Computed values

Crystal	Space group	Functional	Mean Bader basin volume (Hf) [Å³]	Mean Bader basin volume (Zr) [Å³]
Hf4Zr5	I4/mmm	DFT (r2SCAN)	25.0	21.4